Computed values

monoclinic ZrO2 in P21/c, Mg on Zr's site next to Sr on Zr's site by DFT-HSE06 (remark: the host may rearrange around Mg_Zr–Sr_Zr(-2)) => metastable transition level above valence band (-1/-2) 1.10 eV, metastable transition level below conduction band (-1/-2) 4.11 eV, metastable transition level above valence band (-2/-3) 2.34 eV, metastable transition level below conduction band (-2/-3) 2.86 eV
ZrSnF6 in P2/c, interstitial H, in the growth that favours it most by r2SCAN+rVV10 with HSE06 band edges (remark: further charges may be stable) => formation energy with Fermi level at valence band top (charge +1) -1.06 eV, formation energy with Fermi level at valence band top (charge -1) 5.33 eV
rock-salt YS in Fm-3m, (100) surface, ending in YS over YS by DFT-r2SCAN => work function 2.25 eV
Cu8SiSe6 in Pmn21, Al on Si's site by r2SCAN with HSE06 band edges (remark: By its imaginary polar vibration the perfect crystal would distort at 0 K, and these numbers are for the undistorted form) => transition level above valence band (0/-1) 0.03 eV, transition level below conduction band (0/-1) 1.26 eV
Hg2(AsO4)F in C2/c, no. 15, Cl substituting for O, 8f (0.14, 0.3, 0.36) by r2SCAN with HSE06 band edges => transition level above valence band (+1/0) 2.18 eV, transition level below conduction band (+1/0) 0.03 eV
Rb2(OH)Br in P21/m, S on Br's site, in the growth that favours it most by r2SCAN+rVV10 with HSE06 band edges => formation energy with Fermi level in mid gap 1.51 eV
BiCuSF2 in Cmcm, (100) surface, ending in BiCuSF2 over BiCuSF2, from the bulk band edges by DFT-r2SCAN => electron affinity 3.81 eV
Hf2ON2 in P1, no. 1, Hf interstitial by r2SCAN with HSE06 band edges (remark: further charges may be stable) => unpaired electrons (charge +4) 0.00, unpaired electrons (charge +3) 1, unpaired electrons (charge +2) 0.00, unpaired electrons (charge +1) 1, unpaired electrons (charge -2) 0.00
La2NiPd3Ga2 in P3m1, no. 156, (0001) face, La termination above Ni by DFT-r2SCAN => work function 2.77 eV
marrite (AgPbAsS3), N substituting for S, Wyckoff position 4e at (0.38, 0.72, 0.64) by DFT-HSE06 => transition level above valence band (+1/0) 0.12 eV, transition level below conduction band (+1/0) 1.96 eV, transition level above valence band (0/-1) 0.33 eV, transition level below conduction band (0/-1) 1.75 eV
SmPdSn in Pnma, no. 62, (100) face, Sm termination above PdSn by DFT-r2SCAN => work function 2.61 eV
Sc2BC2 in I4/mmm, no. 139, (101) face, Sc termination above C by DFT-r2SCAN => surface energy 2.41 J/m2
La5Si3O in I4/mcm, no. 140, (101) face, a half-occupied layer of La termination above La and Si by DFT-r2SCAN => work function 2.53 eV
Zr2TaRu5Si2 in P4/mbm, dilute Ga solute by DFT-r2SCAN (remark: it replaces Ta; with a chemical potential of -1.09 eV for the replaced atom) => heat of solution from its element -1.35 eV
alpha-aluminum(III) oxide, defect pair of Zr substituting for Al and N substituting for O by DFT-HSE06 => transition level above valence band (-1/-2) 8.09 eV, transition level below conduction band (-1/-2) 0.02 eV
C12H16CuN4O4 in P2_1/c, no. 14, (011) face, H termination above 4 H (out of CH4), C (out of CH4) and C2H, from the bulk band edges by DFT-HSE06 => electron affinity 1.46 eV
Hf3O3N2 in Cm, no. 8, small hole polaron by DFT-r2SCAN => trapping energy 0.27 eV, level above valence band 0.78 eV, distortion energy 0.51 eV
Ba2YGaTe5 in Cmc2_1, no. 36, Ba-on-Y antisite defect, growth conditions most conducive to defect formation by r2SCAN+rVV10 with HSE06 band edges (remark: further charges may be stable) => formation energy with Fermi level in mid gap 1.07 eV
Sc5As4Te in Immm, no. 71, (011) face, a half-occupied layer of Te termination above Sc by DFT-r2SCAN => tensile surface stress averaged over directions 1.0 N/m
clinopyroxene magnesium metagermanate, Fe substituting for Mg, Wyckoff position 4e at (0, 0.09, 0.25) by r2SCAN with HSE06 band edges => unpaired electrons (charge +1) 5, unpaired electrons (charge 0) 4
Ba2SiSe4 in P2_1/m, no. 11, F substituting for Se, 4f position, fractional coordinates 0.01, 0.51, 0.28 by r2SCAN+rVV10 with HSE06 band edges => transition level above valence band (+1/-1) 2.19 eV, transition level below conduction band (+1/-1) 1.06 eV
SrHgPb in P6_3mc, no. 186, (10-10) face, a half-occupied layer of Sr termination above HgPb by DFT-r2SCAN => surface energy 0.72 J/m2
ScWN3 in R3c, no. 161, (11-20) face, a half-occupied layer of N termination above a half-occupied layer of N and N, from the bulk band edges by DFT-r2SCAN => ionization energy 6.46 eV
SnPO3F in P21/c, Li on Sn's site, in the growth that favours it most by r2SCAN+rVV10 with HSE06 band edges (remark: further charges may be stable) => formation energy with Fermi level in mid gap 0.74 eV
perovskite YGaO3, Ga interstitial by DD-RSH-CAM (remark: further charges may be stable) => transition level above valence band (+3/+2) 4.71 eV, transition level below conduction band (+3/+2) 2.29 eV, transition level above valence band (+2/+1) 5.96 eV, transition level below conduction band (+2/+1) 1.04 eV
LN-type zinc metatitanate, Ti-on-Zn antisite defect, growth conditions most conducive to defect formation by r2SCAN with HSE06 band edges (remark: further charges may be stable) => formation energy with Fermi level at valence band top (charge +2) -6.27 eV, formation energy with Fermi level at valence band top (charge +1) -2.77 eV
In3SeF7 in P3m1 by r2SCAN+rVV10 => nearest neighbours (In–F) 2.08 Å, nearest neighbours (In–Se) 2.60 Å
CuTaS3 in P2_1/m, no. 11 by r2SCAN+rVV10 => exfoliation energy 18.4 meV/Å², exfoliation energy 38 meV/atom, exfoliation energy from a better stacking 20.1 meV/Å²
monoclinic hafnium molybdate in C2/c, no. 15, Mo-on-Hf antisite defect by DFT-HSE06 => transition level above valence band (+2/+1) 2.12 eV, transition level below conduction band (+2/+1) 2.26 eV, transition level above valence band (+1/0) 2.83 eV, transition level below conduction band (+1/0) 1.55 eV
Mg4TiN4 in P-1, no. 2, Li substituting for Mg, Wyck. 2i, x/a = 0.24, y/b = 0.98, z/c = 0.09 by DD-RSH-CAM (remark: further charges may be stable) => transition level above valence band (0/-1) 1.06 eV, transition level below conduction band (0/-1) 2.19 eV
Ti3InN in Cmmm, (110) surface, ending in Ti over InN by DFT-r2SCAN => work function 3.96 eV
Sr3MoO6 in P21/c, self-trapped electron by DFT-r2SCAN => trapping energy 0.37 eV, level below conduction band 1.27 eV, distortion energy 0.90 eV